Simulation summary

At the r2SCAN on HSE06 geometries level, Ir incorporated on the Al sublattice in wurtzite AlN (charge -2, spin 1, about C3v symmetry, nucleus: Al with 4 N at 1.83 to 1.93 Å, 3.09 Å from the atom with the most spin, mean of 6 alike) shows a ²⁷Al quadrupolar coupling constant of -6.79 MHz and a site spin magnetisation (Voronoi-cell integration) of 0.014 electrons. According to DD-PBE0 on HSE06 geometries, the complex formed by Zr incorporated on the Al sublattice and Zr incorporated on the Al sublattice in alpha-Al2O3 in #167 (charge +1, spin 1/2, about D3 symmetry, nucleus: Al with 6 O at 1.84 to 1.97 Å, 3.27 Å from the atom with the most spin, mean of 6 alike) has a ²⁷Al quadrupolar coupling constant of 2.44 MHz and a site spin magnetisation (Voronoi-cell integration) of 0.000 electrons.